Simulation summary

[DFT-PBEsol] Hg₂Mg₃SeTe₄ in R3m: theoretical minimum direct band gap = 0.376 eV
[rVV10] C₁₂H₄N₂Te₂ in P-1: theoretical energy band gap = 0.44 eV